| Formula | Space group | System | Theory | Remark | ¹⁷⁷Hf isotropic hyperfine parameter a<sub>iso</sub> [MHz] | Dipolar ¹⁷⁷Hf hyperfine coupling constant T (A∥ = a<sub>iso</sub> + 2T) [MHz] |
|---|---|---|---|---|---|---|
| monoclinic hafnium oxide | P2<sub>1</sub>/c | In<sub>Hf</sub>-Nb<sub>Hf</sub> complex, charge -1, spin 1/2, about C1 symmetry, nucleus: Hf with 7 O at 2.05 to 2.25 Å, 3.3 Å from the atom with the most spin | HSE | hardly checked against measurements for such a metal; the isotropic part lacks core polarization | 9.36 | 0.25 |